{"compound": "CaLaRh4Sn2", "space_group": "P-6m2", "method": "r2SCAN meta-GGA", "minimum rhodium–tin bond distance d_min [Å]": 2.65, "minimum lanthanum–rhodium bond distance d_min [Å]": 3.00, "minimum calcium–rhodium bond distance d_min [Å]": 3.04}